Relaxed structures from a DFT study of these cases:
- a 2-atom Ta cluster on hydroxylated monoclinic HfO2(-111), with 2.3 terminal OH and 2.3 bridging OH per nm²
- a single Ta adatom on hydroxylated monoclinic HfO2(-111), with 2.3 terminal OH and 2.3 bridging OH per nm²
- a 3-atom Ta cluster on hydroxylated monoclinic HfO2(-111), with 2.3 terminal OH and 2.3 bridging OH per nm²

They can include metastable forms and reference structures, such as a clean host or a free molecule. Learned potentials proposed many of the starting structures, and made any amorphous part.

A slab (H12Hf36O78Ta3, net moment 1 μB), relaxed in r2SCAN+rVV10 with the first 45 atoms held:
129
Lattice="11.8704 0 0 -4.9449 11.0328 0 0 0 29.8" pbc="T T F"
H 5.752 0.768 2.002
H 0.146 4.445 2.002
H 6.412 8.123 2.002
O 6.536 0.736 2.554
O 0.931 4.414 2.554
O 7.197 8.091 2.554
H 7.313 2.318 2.788
H 1.708 5.995 2.788
H -3.897 9.673 2.788
O 7.826 3.063 3.194
O 2.221 6.74 3.194
O -3.384 10.418 3.194
O 10.59 0.437 3.717
O 4.985 4.115 3.717
O -0.62 7.792 3.717
O 4.18 0.523 3.891
O -1.425 4.201 3.891
O 4.84 7.878 3.891
O 1.743 1.993 4.308
Hf 9.5 2.306 4.263
O 8.008 5.67 4.308
Hf 3.895 5.984 4.263
O 2.403 9.348 4.308
Hf -1.71 9.662 4.263
Hf 6.26 0.164 4.484
O 8.253 0.694 4.527
Hf 3.756 2.563 4.467
Hf 0.655 3.842 4.484
O 2.648 4.372 4.527
Hf -1.849 6.241 4.467
Hf 6.92 7.519 4.484
O -2.957 8.05 4.527
Hf 4.416 9.918 4.467
Hf 0.508 0.409 4.787
Hf 6.773 4.087 4.787
Hf 1.168 7.764 4.787
O 5.818 2.115 5.187
O 0.212 5.793 5.187
O 6.478 9.47 5.187
O -0.556 2.245 5.378
O 5.71 5.923 5.378
O 0.105 9.6 5.378
O 8.502 3.201 5.728
O 2.897 6.879 5.728
O -2.708 10.556 5.728
O 3.709 2.784 6.435
O -1.914 6.432 6.433
O 4.362 10.125 6.433
O 6.617 0.161 6.791
O 1.007 3.825 6.792
O 7.271 7.502 6.783
O 0.207 0.294 6.944
O 6.467 3.975 6.936
O 0.861 7.652 6.939
Hf 5.491 1.986 7.3
Hf -0.118 5.656 7.304
Hf 6.154 9.329 7.293
Hf 5.987 5.954 7.54
Hf 0.392 9.637 7.541
O 4.222 0.417 7.59
Hf -0.257 2.271 7.56
O -1.373 4.083 7.643
O 4.883 7.765 7.616
O 9.629 1.686 7.686
O 4.017 5.356 7.681
Hf 2.905 7.17 7.747
O -1.582 9.036 7.682
Hf 8.521 3.498 7.752
Hf -2.695 10.851 7.751
Hf 8.362 0.124 7.983
Hf 2.749 3.786 7.998
Hf -2.848 7.47 7.983
O 1.802 1.795 8.338
O 8.011 5.473 8.349
O 2.433 9.151 8.336
O 7.248 1.975 8.516
O 1.634 5.629 8.501
O -3.973 9.297 8.511
O -1.081 6.674 8.84
O 5.205 10.347 8.839
O 4.537 2.996 8.861
O -0.239 2.459 9.587
O 5.963 6.198 9.59
O 0.393 9.955 9.557
O 3.201 7.204 9.92
O -2.408 10.877 9.922
O 8.82 3.594 9.971
O 2.396 3.652 10.116
O -3.179 7.311 10.086
O 3.066 11.007 10.07
Hf 1.468 1.655 10.527
Hf 7.678 5.373 10.488
Hf 2.135 9.063 10.479
O -0.049 5.066 10.684
O 6.253 8.705 10.743
O 5.61 1.401 10.767
Hf 7.605 1.936 10.813
Hf 4.478 3.209 10.826
Hf 1.969 5.632 10.776
Hf -1.096 6.93 10.819
O 0.86 7.503 10.796
Hf -3.625 9.264 10.799
Hf 5.153 10.544 10.798
O 0.246 0.038 11.02
O 6.495 3.781 11.006
Hf -0.592 10.84 11.036
Hf -1.231 3.442 11.053
Hf 4.976 7.137 11.065
O 9.66 1.507 11.324
O 4.021 5.224 11.389
O -1.544 8.933 11.394
O 3.275 1.646 11.589
O 3.917 9.01 11.573
O -2.426 5.443 11.732
O 0.426 2.558 12.124
O 6.664 6.377 12.125
O 1.078 10.055 12.097
H 7.183 7.149 12.489
H 1.597 10.788 12.511
O 7.337 1.376 12.746
O 7.988 8.631 12.728
O 1.655 5.804 12.764
H -3.073 8.568 13.244
H 8.128 1.363 13.292
Ta -2.004 4.808 13.626
Ta -0.162 3.128 13.898
Ta 0.453 5.534 14.156
H 9.996 3.261 14.809
H 0.666 4.091 15.415

A slab (H12Hf36O78Ta3, net moment 1 μB), relaxed in r2SCAN+rVV10 with the first 45 atoms held:
129
Lattice="11.8704 0 0 -4.9449 11.0328 0 0 0 29.8" pbc="T T F"
H 5.752 0.768 2.002
H 0.146 4.445 2.002
H 6.412 8.123 2.002
O 6.536 0.736 2.554
O 0.931 4.414 2.554
O 7.197 8.091 2.554
H 7.313 2.318 2.788
H 1.708 5.995 2.788
H -3.897 9.673 2.788
O 7.826 3.063 3.194
O 2.221 6.74 3.194
O -3.384 10.418 3.194
O 10.59 0.437 3.717
O 4.985 4.115 3.717
O -0.62 7.792 3.717
O 4.18 0.523 3.891
O -1.425 4.201 3.891
O 4.84 7.878 3.891
O 1.743 1.993 4.308
Hf 9.5 2.306 4.263
O 8.008 5.67 4.308
Hf 3.895 5.984 4.263
O 2.403 9.348 4.308
Hf -1.71 9.662 4.263
Hf 6.26 0.164 4.484
O 8.253 0.694 4.527
Hf 3.756 2.563 4.467
Hf 0.655 3.842 4.484
O 2.648 4.372 4.527
Hf -1.849 6.241 4.467
Hf 6.92 7.519 4.484
O -2.957 8.05 4.527
Hf 4.416 9.918 4.467
Hf 0.508 0.409 4.787
Hf 6.773 4.087 4.787
Hf 1.168 7.764 4.787
O 5.818 2.115 5.187
O 0.212 5.793 5.187
O 6.478 9.47 5.187
O -0.556 2.245 5.378
O 5.71 5.923 5.378
O 0.105 9.6 5.378
O 8.502 3.201 5.728
O 2.897 6.879 5.728
O -2.708 10.556 5.728
O 3.716 2.789 6.432
O -1.892 6.465 6.436
O 4.359 10.138 6.424
O 6.614 0.163 6.781
O 1.016 3.848 6.793
O 7.284 7.489 6.798
O 0.188 0.3 6.94
O 0.867 7.654 6.945
O 6.475 3.986 6.954
Hf 5.488 1.99 7.314
Hf -0.112 5.653 7.284
Hf 6.155 9.339 7.287
O -1.395 4.093 7.548
Hf 0.395 9.643 7.537
O 4.215 0.407 7.563
Hf -0.274 2.311 7.559
Hf 5.998 5.96 7.593
O 4.886 7.769 7.571
O 9.638 1.692 7.73
O 4.018 5.37 7.712
Hf 2.922 7.203 7.734
O -1.566 9.01 7.713
Hf -2.695 10.834 7.732
Hf 8.515 3.5 7.775
Hf 8.353 0.135 7.969
Hf 2.794 3.782 7.985
Hf -2.849 7.454 7.992
O 1.755 1.794 8.276
O 2.427 9.178 8.33
O 8.048 5.47 8.379
O 7.226 1.966 8.519
O 1.629 5.639 8.517
O -3.971 9.297 8.482
O 5.168 10.32 8.825
O 4.539 2.946 8.89
O -1.066 6.557 8.897
O -0.221 2.755 9.609
O 5.99 6.238 9.615
O 0.41 9.991 9.56
O 3.281 7.283 9.887
O -2.357 10.867 9.878
O 8.82 3.515 9.993
O 8.032 0.04 10.065
O 2.47 3.667 10.075
O -3.171 7.37 10.089
Hf 1.445 1.657 10.377
Hf 7.729 5.367 10.517
Hf 2.153 9.083 10.483
Hf 2.08 5.682 10.643
O 0.226 0.085 10.746
O 0.893 7.501 10.722
Hf 7.591 1.953 10.829
Hf -1.106 6.948 10.833
O 6.27 8.802 10.793
Hf -3.617 9.3 10.775
Hf 5.147 10.616 10.776
O 5.557 1.406 10.859
Hf 4.493 3.165 10.944
O 6.484 3.784 11.025
Hf -0.594 10.795 11.049
Hf 5.003 7.283 11.127
Hf -1.226 3.428 11.282
O 0.203 5.162 11.341
O 4.068 5.306 11.334
O 9.695 1.584 11.449
O -1.52 8.917 11.411
O -2.291 5.372 11.486
O 3.927 9.13 11.548
O 3.123 1.582 11.642
O 0.548 2.357 12.067
O 6.723 6.415 12.115
O 1.087 10.037 12.094
H 1.605 10.769 12.521
H 7.224 7.131 12.565
O 7.349 1.308 12.733
O -3.873 8.872 12.738
Ta 2.092 2.839 13.235
O 3.995 3.453 13.191
H -0.897 4.019 13.249
H 8.126 1.281 13.298
Ta 0.939 5.009 13.304
Ta 3.477 5.355 13.298
H -3.09 8.853 13.293
H 1.287 3.68 14.71

A slab (H12Hf36O78Ta3, net moment 1 μB), relaxed in PBEsol with the first 45 atoms held:
129
Lattice="11.8704 0 0 -4.9449 11.0328 0 0 0 29.8" pbc="T T F"
H 5.752 0.768 2.002
H 0.146 4.445 2.002
H 6.412 8.123 2.002
O 6.536 0.736 2.554
O 0.931 4.414 2.554
O 7.197 8.091 2.554
H 7.313 2.318 2.788
H 1.708 5.995 2.788
H -3.897 9.673 2.788
O 7.826 3.063 3.194
O 2.221 6.74 3.194
O -3.384 10.418 3.194
O 10.59 0.437 3.717
O 4.985 4.115 3.717
O -0.62 7.792 3.717
O 4.18 0.523 3.891
O -1.425 4.201 3.891
O 4.84 7.878 3.891
O 1.743 1.993 4.308
Hf 9.5 2.306 4.263
O 8.008 5.67 4.308
Hf 3.895 5.984 4.263
O 2.403 9.348 4.308
Hf -1.71 9.662 4.263
Hf 6.26 0.164 4.484
O 8.253 0.694 4.527
Hf 3.756 2.563 4.467
Hf 0.655 3.842 4.484
O 2.648 4.372 4.527
Hf -1.849 6.241 4.467
Hf 6.92 7.519 4.484
O -2.957 8.05 4.527
Hf 4.416 9.918 4.467
Hf 0.508 0.409 4.787
Hf 6.773 4.087 4.787
Hf 1.168 7.764 4.787
O 5.818 2.115 5.187
O 0.212 5.793 5.187
O 6.478 9.47 5.187
O -0.556 2.245 5.378
O 5.71 5.923 5.378
O 0.105 9.6 5.378
O 8.502 3.201 5.728
O 2.897 6.879 5.728
O -2.708 10.556 5.728
O 3.709 2.79 6.434
O -1.912 6.436 6.433
O 4.363 10.128 6.431
O 6.617 0.166 6.791
O 1.007 3.827 6.794
O 7.271 7.505 6.784
O 0.211 0.297 6.942
O 6.471 3.977 6.933
O 0.865 7.654 6.935
Hf 5.489 1.984 7.292
Hf -0.118 5.652 7.298
Hf 6.153 9.325 7.286
Hf 5.991 5.957 7.538
Hf 0.396 9.641 7.538
O 4.219 0.417 7.578
Hf -0.253 2.276 7.562
O -1.377 4.084 7.634
O 4.88 7.766 7.606
O 9.631 1.691 7.695
O 4.019 5.359 7.69
Hf 2.9 7.172 7.748
O -1.58 9.039 7.683
Hf 8.516 3.5 7.752
Hf -2.698 10.852 7.751
Hf 8.364 0.131 7.983
Hf 2.75 3.793 8.002
Hf -2.843 7.474 7.985
O 1.8 1.796 8.341
O 2.426 9.153 8.337
O 8.004 5.473 8.353
O 7.247 1.976 8.516
O 1.633 5.631 8.501
O -3.973 9.296 8.509
O -1.075 6.673 8.835
O 5.206 10.348 8.829
O 4.538 2.995 8.856
O -0.238 2.469 9.588
O 5.959 6.207 9.586
O 0.394 9.971 9.552
O 3.195 7.207 9.921
O -2.409 10.879 9.921
O 8.82 3.599 9.975
O 2.4 3.659 10.114
O -3.17 7.314 10.081
O 3.071 11.013 10.061
Hf 1.466 1.653 10.523
Hf 7.671 5.378 10.493
Hf 2.133 9.07 10.481
O -0.046 5.073 10.69
O 6.256 8.716 10.75
O 5.612 1.411 10.768
Hf 7.609 1.941 10.803
Hf 4.474 3.208 10.818
Hf 1.975 5.639 10.775
Hf -1.094 6.929 10.814
O 0.862 7.508 10.805
Hf -3.621 9.27 10.786
Hf 5.152 10.546 10.787
O 0.248 0.039 11.023
O 6.493 3.784 11.009
Hf -0.585 10.842 11.038
Hf -1.232 3.451 11.057
Hf 4.982 7.141 11.065
O 9.657 1.511 11.325
O 4.019 5.23 11.387
O -1.549 8.937 11.402
O 3.277 1.649 11.576
O 3.922 9.018 11.561
O -2.424 5.447 11.731
O 0.424 2.552 12.126
O 6.672 6.399 12.11
O 1.091 10.081 12.083
H 7.213 7.205 12.461
H 1.624 10.858 12.471
O 7.337 1.294 12.718
O 7.983 8.568 12.703
O 1.638 5.79 12.769
H 8.152 1.256 13.246
H -3.051 8.474 13.192
Ta -2.007 4.812 13.617
Ta -0.165 3.138 13.889
Ta 0.441 5.538 14.159
H 10.007 3.289 14.828
H 0.59 4.109 15.442

A slab (H12Hf36O78Ta3, net moment 1 μB), relaxed in rev-vdW-DF2 with the first 45 atoms held:
129
Lattice="11.8704 0 0 -4.9449 11.0328 0 0 0 29.8" pbc="T T F"
H 5.752 0.768 2.002
H 0.146 4.445 2.002
H 6.412 8.123 2.002
O 6.536 0.736 2.554
O 0.931 4.414 2.554
O 7.197 8.091 2.554
H 7.313 2.318 2.788
H 1.708 5.995 2.788
H -3.897 9.673 2.788
O 7.826 3.063 3.194
O 2.221 6.74 3.194
O -3.384 10.418 3.194
O 10.59 0.437 3.717
O 4.985 4.115 3.717
O -0.62 7.792 3.717
O 4.18 0.523 3.891
O -1.425 4.201 3.891
O 4.84 7.878 3.891
O 1.743 1.993 4.308
Hf 9.5 2.306 4.263
O 8.008 5.67 4.308
Hf 3.895 5.984 4.263
O 2.403 9.348 4.308
Hf -1.71 9.662 4.263
Hf 6.26 0.164 4.484
O 8.253 0.694 4.527
Hf 3.756 2.563 4.467
Hf 0.655 3.842 4.484
O 2.648 4.372 4.527
Hf -1.849 6.241 4.467
Hf 6.92 7.519 4.484
O -2.957 8.05 4.527
Hf 4.416 9.918 4.467
Hf 0.508 0.409 4.787
Hf 6.773 4.087 4.787
Hf 1.168 7.764 4.787
O 5.818 2.115 5.187
O 0.212 5.793 5.187
O 6.478 9.47 5.187
O -0.556 2.245 5.378
O 5.71 5.923 5.378
O 0.105 9.6 5.378
O 8.502 3.201 5.728
O 2.897 6.879 5.728
O -2.708 10.556 5.728
O 3.704 2.785 6.449
O -1.919 6.432 6.448
O 4.357 10.124 6.447
O 6.621 0.162 6.807
O 1.01 3.825 6.809
O 7.274 7.501 6.799
O 0.207 0.291 6.96
O 6.468 3.973 6.952
O 0.862 7.649 6.955
Hf 5.49 1.985 7.315
Hf -0.119 5.655 7.319
Hf 6.153 9.328 7.308
O 4.218 0.415 7.611
Hf -0.255 2.271 7.587
Hf 5.99 5.952 7.567
O 4.88 7.763 7.639
Hf 0.394 9.637 7.566
O 9.628 1.681 7.703
O -1.377 4.082 7.665
O 4.016 5.35 7.698
O -1.583 9.029 7.698
Hf 8.514 3.492 7.771
Hf 2.898 7.163 7.766
Hf -2.701 10.845 7.771
Hf 8.361 0.119 8.017
Hf 2.748 3.78 8.032
Hf -2.849 7.464 8.017
O 1.8 1.79 8.372
O 8.008 5.468 8.387
O 2.43 9.147 8.371
O 1.627 5.622 8.54
O -3.979 9.29 8.546
O 7.243 1.969 8.553
O 4.543 2.99 8.9
O -1.075 6.668 8.877
O 5.209 10.341 8.876
O -0.25 2.45 9.629
O 5.953 6.186 9.633
O 0.383 9.946 9.597
O 8.823 3.586 10.015
O 3.203 7.196 9.959
O -2.407 10.868 9.961
O -3.178 7.303 10.135
O 3.067 11.001 10.117
O 2.396 3.646 10.162
Hf 7.677 5.364 10.541
Hf 2.135 9.055 10.528
Hf 1.466 1.646 10.576
O -0.05 5.057 10.745
O 5.611 1.39 10.817
Hf 1.97 5.625 10.836
O 6.254 8.694 10.79
Hf 5.151 10.533 10.848
Hf 7.606 1.928 10.877
Hf 4.475 3.197 10.877
Hf -1.1 6.916 10.869
O 0.859 7.496 10.86
Hf -3.625 9.258 10.86
O 0.245 0.033 11.084
Hf -1.234 3.431 11.121
O 6.493 3.774 11.075
Hf 4.974 7.124 11.129
Hf -0.594 10.826 11.098
O 9.659 1.497 11.399
O 4.015 5.215 11.463
O -1.549 8.921 11.468
O 3.915 9 11.641
O 3.273 1.634 11.656
O -2.426 5.43 11.806
O 0.434 2.551 12.187
O 6.666 6.37 12.191
O 1.081 10.044 12.162
H 7.19 7.154 12.564
H 1.605 10.79 12.581
O 7.327 1.353 12.818
O 1.637 5.784 12.835
O 7.974 8.623 12.801
H -3.083 8.563 13.329
H 8.124 1.331 13.373
Ta -2.008 4.786 13.711
Ta -0.15 3.114 13.975
Ta 0.452 5.527 14.251
H 10.01 3.251 14.913
H 0.603 4.091 15.537
